Calculated properties

bare W(110) versus methylated amorphous SiO2 (a model of SiOCH), with 2.8 Si-CH3 and 1.4 OH per nm², initial uptake of tricarbonyl(2,3-dimethylbutadiene)ruthenium with no inhibitor, precursor at 10 Pa by transition-state theory on rev-vdW-DF2//r2SCAN+rVV10 (no better than guessing on published processes) (remark: this method missed its lab check on sticking probabilities; first steps on ideal surfaces, not a film's selectivity; one patch of a glass that a learned potential made; the slab may have a lower form; this approach missed its lab check on selectivity; uptake on SiOCH may be too low; uptake on W(110) may be too high) -> log10 of the uptake selectivity for W(110) over SiOCH (ratio of rates) at 150 °C 14.3